Task: estimate the a mean-field microkinetic model on RPBE//rev-vdW-DF2 (worse than guessing on published processes) result for thermal ALD of Ir on Ir(111) using Ir(acac)(CO)2 and N2O (doses: 10 Pa for 2 s then 100 Pa for 10 s, with 5 s purges, acac: acetylacetonate) (remark: this model missed its lab check; the model has no sink for the precursor's carbon, so any that stays limits growth; no sign that the precursor is stable).
Answer: highest temperature of the ALD window (scanned from 50 to 400 °C) 350 °C

Q: What does a mean-field microkinetic model on r2SCAN+rVV10//rev-vdW-DF2 (worse than guessing on published processes) give for thermal ALD of Ru on Ru(0001) from Ru(dmpd)2, then O2, then NH3 (doses: 10 Pa for 2 s then 100 Pa for 10 s then 100 Pa for 10 s, with 5 s purges, dmpd: 2,4-dimethylpentadienyl) (remark: this model missed its lab check; the model has no sink for the precursor's carbon, so any that stays limits growth; no sign that the precursor is stable)?
A: The highest temperature of the ALD window (scanned from 50 to 400 °C) is 400 °C.

Q: What does a mean-field microkinetic model on r2SCAN+rVV10//rev-vdW-DF2 (worse than guessing on published processes) give for thermal ALD of Rh on Rh(111) from Rh(Me-amd)(CO)2, then O2, then NH3 (doses: 10 Pa for 2 s then 100 Pa for 10 s then 100 Pa for 10 s, with 5 s purges, Me-amd: N,N'-dimethylacetamidinate) (remark: this model missed its lab check; the model has no sink for the precursor's carbon, so any that stays limits growth; no sign that the precursor is stable; the slab's lower magnetic state isn't used; near this end, the cycles swing, perhaps falsely, and their mean is taken)?
A: The highest temperature of the ALD window (scanned from 50 to 400 °C) is 300 °C.

Q: What does a mean-field microkinetic model on RPBE//rev-vdW-DF2 (worse than guessing on published processes) give for thermal ALD of Mo on Mo(110) from Mo(CH2CHCHCH2)3, then O3, then H2 (doses: 10 Pa for 2 s then 100 Pa for 10 s then 100 Pa for 10 s, with 5 s purges) (remark: this model missed its lab check; depends on steps whose barriers are unknown; the precursor already loosens a ligand as it lands; the model has no sink for the precursor's carbon, so any that stays limits growth; no sign that the precursor is stable; saturation is unsure, as dense layers rebuild the surface; the window has gaps)?
A: The highest temperature of the ALD window (scanned from 50 to 400 °C) is 400 °C.

Task: estimate the a mean-field microkinetic model on rev-vdW-DF2 (worse than guessing on published processes) result for thermal ALD of PtSi on Si-terminated PtSi(011) (axes b < a < c) from PtCl2(CO)2, then SiH3CH3 (doses: 10 Pa for 2 s then 100 Pa for 10 s, with 5 s purges) (remark: this model missed its lab check; growth from the precursor alone may be false; the model has no sink for the precursor's carbon, so any that stays limits growth; no sign that the precursor is stable; some by-products' volatility is assumed; saturation is unsure, as dense layers rebuild the surface; rests on which adsorbates are assumed to crowd each other; the film may be impure; a dose's limit may be the assumed depth at some temperatures).
Answer: highest temperature of the ALD window (scanned from 50 to 400 °C) 400 °C